scandium hafnium telluride ScHfTe4 in P2/m, monoclinic, Nb_Hf defect, 1 in 4 by r2SCAN+D3(BJ) → substitutional energy 1.34 eV
calcium titanium oxide CaTi2O4 in Cmcm, orthorhombic, Mg_Ti defect, 1 in 12 by r²SCAN → substitutional energy -0.35 eV